DFT results

tetragonal Hf<sub>4</sub>MoPd (110) surface [P4/mmm, No. 123], 9.4-Å-thick slab by DFT-HSE06 (remark: doubtful: it includes the strain energy of another functional's geometry) → specific surface energy 1.81 J/m2